First-principles data

Task: estimate the r2SCAN meta-GGA result for an In atom (bonded to 5 O at 2.00 to 2.65 Å) in low-density amorphous InGaZnO4 (5.24 g/cm³) (melt-quench model no. 8, without defects) (remark: such values missed their lab check, which had only other elements; a learned potential made the glass).
Answer: C_Q(¹¹⁵In) -344 MHz and quadrupolar asymmetry parameter ηQ 0.72